DFT results

ScMn2Ge4 in I4/mmm was studied in HISS, where its net magnetization equals 1.15 μ_B/atom.
TiMnCrO6 in P312 (under +3.6% shear between [0001] and [1-100]) was studied in TASK (remark: not the ground state), where its net magnetization equals 0.56 μ_B/atom.